Simulation summary

| Compound | Symmetry | Method | Remark | Mixing energy relative to Ni and Cu in the Fm-3m structure [meV/atom] |
|---|---|---|---|---|
| CuNi3 | Pm-3m | CHGNet 0.3.0 (machine-learned potential) | - | 5.641 |
| L10 CuNi | P4/mmm, no. 123 | MEAM (force field) | - | 40.29 |
| Cu3Ni | Pm-3m, no. 221 | revPBE | doubtful: it includes the strain energy of another functional's geometry | 19.19 |